Simulation summary

According to PBEsol + non-self-consistent spin-orbit coupling on rescaled r²SCAN geometries, Pd2Al3 (P-3m1) (remark: not checked against measurements) has a bulk ballistic conductance per area at 300 K (along [10-10]) of 0.567 ×10¹⁵ S/m².

According to PBEsol on rescaled r²SCAN geometries, W2N (I41/amd, #141) (remark: not checked against measurements) has a bulk ballistic conductance per area at 300 K (along [001]) of 0.744 ×10¹⁵ S/m².

According to PBEsol + non-self-consistent spin-orbit coupling on rescaled r²SCAN geometries, Al2Au (Fm-3m, #225) (remark: not checked against measurements) has a bulk ballistic conductance per area at 300 K (along [100]) of 0.661 ×10¹⁵ S/m².